Crystal; Symmetry; System; Theory; Conduction band minimum below the vacuum level [eV]; experimental value
Au2BaSiSe4(001) surface; I222, No. 23; 12.4 Å film; PBEsol; 3.87; -
AlCsH2(100) surface; Cmcm, No. 63; 5.9 Å film; N12-SX; 1.09; -
ZnBi2O4; C2/m; (010) surface, 8.5 Å film; PBEsol; 3.21; -
GaInS2Se; Cmc21, No. 36; ultrathin sheet, 2 layers; LDA; 4.99; -
CdS; P42/mnm; (101) surface, 10.7 Å film; HISS; 3.90; CdS (P63mc): electron affinity = 4.5 eV (approximate value)
SrHN; I4mm; (110) surface, 7.9 Å film; r2SCAN; 1.07; -
CsClF2(001) surface; Pnnm, No. 58; 9.7 Å film; r2SCAN; 2.74; -
Cs2AgNbS4; Fddd; (010) surface, 14.1 Å film; PBEsol; 2.93; -
FrHPo(010) surface; Amm2, No. 38; 6.2 Å film; HSE06; 1.90; -
AgKC2(110) surface; P4/mmm, No. 123; 6.0 Å film; r2SCAN; 2.25; -
Zn2MgTe3(100) surface; I-4m2, No. 119; 8.7 Å film; MS0; 3.32; -
CdPb3SeTe3(010) surface; Cm, No. 8; 8.8 Å film; PBEsol; 4.12; -